First-principles data

Formula & Space group & Case & Theory & Electronic density of states at the Fermi energy, N(E_F) [states/(eV atom)] \\
\hline
CoSi2 & Fm-3m & self-supporting film (orientation (111), thickness 0.61 nm), slab of 6 atomic layers cleaved to leave Si 0.77 Å above the underlying Co plane on each face & r²SCAN & 0.522 \\